Q: What does GGA-PBEsol give for the (100) surface of HfTiN2 (C2/m) (4.6 Å film)?
A: The surface energy γ is 3.06 J/m².

Q: What does HSE12s give for Hf₄NbS₁₀ (C2/m, #12)?
A: The calculated E_gap is 0.00 eV.